First-principles data

- As2 Ga5 N2 P1 (#160): r2SCAN density 5.297 g/cm³, mean distance to the nearest neighbour 2.161 Å, lattice constant a 3.662 Å, lattice constant c 45.13 Å, mean distance from the Ga site to its first shell of neighbours 2.235 Å
- Y3Pd2Hg4 (C2/m): r2SCAN density 10.50 g/cm³, mean distance to the nearest neighbour 2.843 Å, lattice constant a 11.27 Å, lattice constant b 4.648 Å, lattice constant c 8.976 Å, β of the conventional cell 120.4 °
- Pt2 Sn3 (#11): r2SCAN density 10.85 g/cm³, mean distance to the nearest neighbour 2.677 Å, lattice constant a 6.590 Å, lattice constant b 3.954 Å, lattice constant c 8.792 Å, β of the conventional cell 94.12 °
- B2 MnNi: PBEsol density 7.989 g/cm³, mean distance to the nearest neighbour 2.485 Å, lattice constant a 2.869 Å, mean distance from the Ni site to its 8 nearest neighbours 2.485 Å [experiment: a = 2.97 Å (β, cubic, powder, precipitate isolated from aged Fe-Ni-Mn martensite, X-ray diffraction)]
- Cu1 N1 Np1 O1 (#129): PBEsol density 12.02 g/cm³, mean distance to the nearest neighbour 2.215 Å, lattice constant a 3.449 Å, lattice constant c 7.677 Å, mean distance from the N site to its 4 nearest neighbours 2.195 Å
- Ta5WCo6 (Immm): r2SCAN density 14.49 g/cm³, mean distance to the nearest neighbour 2.514 Å, lattice constant a 4.212 Å, lattice constant b 6.530 Å, lattice constant c 12.02 Å, mean distance from the Co site to its 8 nearest neighbours 2.633 Å
- Mo1 Ni2 Si4 Zr1 (#99): r2SCAN density 6.164 g/cm³, mean distance to the nearest neighbour 2.435 Å, lattice constant a 3.568 Å, lattice constant c 8.823 Å, mean distance from the Mo site to its 12 nearest neighbours 2.723 Å
- Cd3 S2 Te1 (#71): r2SCAN density 6.374 g/cm³, mean distance to the nearest neighbour 2.727 Å, lattice constant a 3.983 Å, lattice constant b 5.729 Å, lattice constant c 12.08 Å, mean distance from the Cd site to its 6 nearest neighbours 2.847 Å
- Hg1 Se2 Zn1 (#6): PBEsol density 6.897 g/cm³, mean distance to the nearest neighbour 2.506 Å
- C6H5IN2 (#2): r²SCAN+D3(BJ) density 2.079 g/cm³, mean distance to the nearest neighbour 1.202 Å, lattice constant a 6.076 Å, lattice constant b 7.424 Å, lattice constant c 9.189 Å, mean distance from the I site to its first shell of neighbours 2.376 Å
- Ag2 Bi1 Ga1 Se4 (#12): r2SCAN density 7.477 g/cm³, mean distance to the nearest neighbour 2.754 Å, lattice constant a 13.34 Å, lattice constant b 3.955 Å, lattice constant c 6.946 Å, β of the conventional cell 100.8 °
- C4O6 (P21/c): rVV10 density 2.147 g/cm³, mean distance to the nearest neighbour 1.290 Å, lattice constant a 4.726 Å, lattice constant b 5.833 Å, lattice constant c 9.082 Å, β of the conventional cell 117.1 °
- In1 Li2 S1 Sc1 Se3 (#1): HSE06 density 3.608 g/cm³, mean distance to the nearest neighbour 2.502 Å, lattice constant a 5.907 Å, lattice constant b 5.942 Å, lattice constant c 7.145 Å, mean distance from the Sc site to its 4 nearest neighbours 2.541 Å
- Ca1 Ga2 Po4 (#97): r2SCAN density 7.057 g/cm³, mean distance to the nearest neighbour 2.854 Å, lattice constant a 8.340 Å, lattice constant c 6.870 Å, mean distance from the Ga site to its 4 nearest neighbours 2.745 Å
- Al1 Bi4 Ga1 In8 P6 (#5): r2SCAN density 5.803 g/cm³, mean distance to the nearest neighbour 2.629 Å, lattice constant a 6.132 Å, lattice constant b 31.01 Å, lattice constant c 6.132 Å, β of the conventional cell 90.54 °
- Pt2 Se8 Sn1 Zr1 (#12): r²SCAN+rVV10 density 7.034 g/cm³, mean distance to the nearest neighbour 2.566 Å, lattice constant a 12.04 Å, lattice constant b 7.526 Å, lattice constant c 14.12 Å, β of the conventional cell 114.6 °
- Al1 Pt1 V1 (#194), AFM, alternating (10-10) planes: PBEsol density 10.71 g/cm³, mean distance to the nearest neighbour 2.535 Å
- Br2 O1 V1 (#71), AFM, alternating (001) planes: r²SCAN+D3(BJ) density 4.510 g/cm³, mean distance to the nearest neighbour 2.168 Å
- C3H5As3O8 (Cmc21): rVV10 density 2.993 g/cm³, mean distance to the nearest neighbour 1.410 Å, lattice constant a 17.11 Å, lattice constant b 9.210 Å, lattice constant c 5.546 Å, mean distance from the As site to its 2 nearest neighbours 1.686 Å
- PbSnO3 (P4/mbm): r2SCAN density 9.172 g/cm³, mean distance to the nearest neighbour 2.177 Å, lattice constant a 5.714 Å, lattice constant c 4.147 Å, mean distance from the Pb site to its 8 nearest neighbours 2.751 Å [experiment: PbSnO3 (phase not stated): density 8.1 g/cm³]
- Co1 La2 Pb4 Ru3 (#115): r2SCAN density 10.46 g/cm³, mean distance to the nearest neighbour 2.799 Å, lattice constant a 4.565 Å, lattice constant c 11.19 Å, mean distance from the Pb site to its 5 nearest neighbours 2.700 Å
- Al1 La2 O6 V1 (#123): r2SCAN density 6.599 g/cm³, mean distance to the nearest neighbour 2.052 Å, lattice constant a 5.473 Å, lattice constant c 3.795 Å, mean distance from the V site to its 6 nearest neighbours 1.958 Å
- Cd2 Hg1 Se4 Zn1 (#44): HSE06 density 6.069 g/cm³, mean distance to the nearest neighbour 2.568 Å, lattice constant a 8.526 Å, lattice constant b 8.554 Å, lattice constant c 12.11 Å
- Ba1 Pd5 (#216): PBEsol density 10.21 g/cm³, mean distance to the nearest neighbour 2.821 Å, lattice constant a 7.580 Å, mean distance from the Ba site to its 16 nearest neighbours 3.179 Å [experiment: Ba1 Pd5 (CaCu5 type, P6/mmm): density 9.66 g/cm³ (X-ray density, X-ray powder diffraction)]